AlCaNiSi2 (I-4m2)
functional: DFT-r2SCAN
Ca 3d projected DOS at the Fermi level (states/eV per Ca atom): 0.25
Ni 3d projected DOS at the Fermi level (states/eV per Ni atom): 0.34
Al 3p projected DOS at the Fermi level (states/eV per Al atom): 0.073
Si 3p projected DOS at the Fermi level (states/eV per Si atom): 0.20

Ca3YSn12 (P4/mmm)
functional: DFT-r2SCAN
Ca 3d projected DOS at the Fermi level (states/eV per Ca atom): 0.24
Y 4d projected DOS at the Fermi level (states/eV per Y atom): 0.47
Sn 5s projected DOS at the Fermi level (states/eV per Sn atom): 0.050
Sn 5p projected DOS at the Fermi level (states/eV per Sn atom): 0.32

GaMn2Ti5 (I4/mmm)
functional: DFT-r2SCAN
Ti 3d projected DOS at the Fermi level (states/eV per Ti atom): 0.59
Mn 3d projected DOS at the Fermi level (states/eV per Mn atom): 0.73
Ga 4s projected DOS at the Fermi level (states/eV per Ga atom): 0.033
Ga 4p projected DOS at the Fermi level (states/eV per Ga atom): 0.16

BiCa4NSb (I4mm)
functional: r2SCAN+rVV10
Ca 3d projected DOS at the Fermi level (states/eV per Ca atom): 0.15
Bi 6s projected DOS at the Fermi level (states/eV per Bi atom): 0.004
Bi 6p projected DOS at the Fermi level (states/eV per Bi atom): 0.95
Sb 5s projected DOS at the Fermi level (states/eV per Sb atom): 0.005
Sb 5p projected DOS at the Fermi level (states/eV per Sb atom): 0.71
N 2p projected DOS at the Fermi level (states/eV per N atom): 0.49

Sc3RhGaAl2Sn2 (Amm2)
functional: DFT-r2SCAN
Sn 5p projected DOS at the Fermi level (states/eV per Sn atom): 0.085

Al3CuGd2Si2Y (Amm2)
functional: DFT-r2SCAN
Gd 5d projected DOS at the Fermi level (states/eV per Gd atom): 0.59
Gd 4f projected DOS at the Fermi level (states/eV per Gd atom): 0.037
Y 4d projected DOS at the Fermi level (states/eV per Y atom): 0.58
Cu 3d projected DOS at the Fermi level (states/eV per Cu atom): 0.16
Al 3p projected DOS at the Fermi level (states/eV per Al atom): 0.23
Si 3p projected DOS at the Fermi level (states/eV per Si atom): 0.28

IrLiLu2 (Fm-3m)
functional: DFT-r2SCAN
Lu 5d projected DOS at the Fermi level (states/eV per Lu atom): 0.58
Lu 4f projected DOS at the Fermi level (states/eV per Lu atom): 0.003
Ir 5d projected DOS at the Fermi level (states/eV per Ir atom): 0.13

Ag8In (I4/mmm)
functional: DFT-r2SCAN
Ag 4d projected DOS at the Fermi level (states/eV per Ag atom): 0.042
In 5s projected DOS at the Fermi level (states/eV per In atom): 0.12
In 5p projected DOS at the Fermi level (states/eV per In atom): 0.59

Al3TaZr4 (I4/mcm)
functional: DFT-r2SCAN
Zr 4d projected DOS at the Fermi level (states/eV per Zr atom): 0.75
Ta 5d projected DOS at the Fermi level (states/eV per Ta atom): 0.72
Al 3p projected DOS at the Fermi level (states/eV per Al atom): 0.23

FeRhSi (P4/nmm)
functional: DFT-r2SCAN
Fe 3d projected DOS at the Fermi level (states/eV per Fe atom): 0.41
Rh 4d projected DOS at the Fermi level (states/eV per Rh atom): 0.23
Si 3p projected DOS at the Fermi level (states/eV per Si atom): 0.096

As3Ni2 (R-3c)
functional: DFT-r2SCAN
Ni 3d projected DOS at the Fermi level (states/eV per Ni atom): 0.48
As 4s projected DOS at the Fermi level (states/eV per As atom): 0.063
As 4p projected DOS at the Fermi level (states/eV per As atom): 0.36

Ag5PdSc6 (Cmmm)
functional: DFT-r2SCAN
Sc 3d projected DOS at the Fermi level (states/eV per Sc atom): 0.87
Pd 4d projected DOS at the Fermi level (states/eV per Pd atom): 0.16
Ag 4d projected DOS at the Fermi level (states/eV per Ag atom): 0.067

MgPd2As (Cmcm)
functional: DFT-r2SCAN
Pd 4d projected DOS at the Fermi level (states/eV per Pd atom): 0.23
As 4s projected DOS at the Fermi level (states/eV per As atom): 0.054
As 4p projected DOS at the Fermi level (states/eV per As atom): 0.48

Al3IrNb12 (Pmmm)
functional: DFT-r2SCAN
Nb 4d projected DOS at the Fermi level (states/eV per Nb atom): 1.07
Ir 5d projected DOS at the Fermi level (states/eV per Ir atom): 0.25
Al 3p projected DOS at the Fermi level (states/eV per Al atom): 0.28

Sr3Y3ScS8 (R-3m)
functional: DFT-r2SCAN
Sr 4d projected DOS at the Fermi level (states/eV per Sr atom): 0.30
Y 4d projected DOS at the Fermi level (states/eV per Y atom): 0.68
Sc 3d projected DOS at the Fermi level (states/eV per Sc atom): 0.58
S 3p projected DOS at the Fermi level (states/eV per S atom): 0.041

Sr3GaTi2O9 (P-3m1)
functional: DFT-r2SCAN
Sr 4d projected DOS at the Fermi level (states/eV per Sr atom): 0.026
Ga 4s projected DOS at the Fermi level (states/eV per Ga atom): 0.00
Ga 4p projected DOS at the Fermi level (states/eV per Ga atom): 0.005
Ti 3d projected DOS at the Fermi level (states/eV per Ti atom): 0.005
O 2p projected DOS at the Fermi level (states/eV per O atom): 0.47

Zr3CrCo8 (R3m)
functional: DFT-r2SCAN
Zr 4d projected DOS at the Fermi level (states/eV per Zr atom): 0.62
Cr 3d projected DOS at the Fermi level (states/eV per Cr atom): 0.44
Co 3d projected DOS at the Fermi level (states/eV per Co atom): 1.06

Al4PdPt3Y2 (P-4m2)
functional: DFT-r2SCAN
Y 4d projected DOS at the Fermi level (states/eV per Y atom): 1.07
Pd 4d projected DOS at the Fermi level (states/eV per Pd atom): 0.43
Pt 5d projected DOS at the Fermi level (states/eV per Pt atom): 0.35
Al 3p projected DOS at the Fermi level (states/eV per Al atom): 0.64

In4MgNi2Y (Amm2)
functional: DFT-r2SCAN
Y 4d projected DOS at the Fermi level (states/eV per Y atom): 0.67
Ni 3d projected DOS at the Fermi level (states/eV per Ni atom): 0.39
In 5s projected DOS at the Fermi level (states/eV per In atom): 0.045
In 5p projected DOS at the Fermi level (states/eV per In atom): 0.32

B2Co5Zr3 (P4/mbm)
functional: DFT-r2SCAN
Zr 4d projected DOS at the Fermi level (states/eV per Zr atom): 0.50
Co 3d projected DOS at the Fermi level (states/eV per Co atom): 0.39
B 2p projected DOS at the Fermi level (states/eV per B atom): 0.22

AlB14Ca (Imma)
functional: DFT-r2SCAN
Ca 3d projected DOS at the Fermi level (states/eV per Ca atom): 0.18
Al 3p projected DOS at the Fermi level (states/eV per Al atom): 0.065
B 2p projected DOS at the Fermi level (states/eV per B atom): 0.054

Ni6ZnP (R-3m)
functional: DFT-r2SCAN
Ni 3d projected DOS at the Fermi level (states/eV per Ni atom): 0.83
Zn 3d projected DOS at the Fermi level (states/eV per Zn atom): 0.010
P 3p projected DOS at the Fermi level (states/eV per P atom): 0.29

Y2RuZn3 (R-3m)
functional: DFT-r2SCAN
Y 4d projected DOS at the Fermi level (states/eV per Y atom): 0.77
Ru 4d projected DOS at the Fermi level (states/eV per Ru atom): 0.62
Zn 3d projected DOS at the Fermi level (states/eV per Zn atom): 0.013

Ti2Ga2Al (P4/m)
functional: DFT-r2SCAN
Ti 3d projected DOS at the Fermi level (states/eV per Ti atom): 1.07
Ga 4s projected DOS at the Fermi level (states/eV per Ga atom): 0.014
Ga 4p projected DOS at the Fermi level (states/eV per Ga atom): 0.14
Al 3p projected DOS at the Fermi level (states/eV per Al atom): 0.17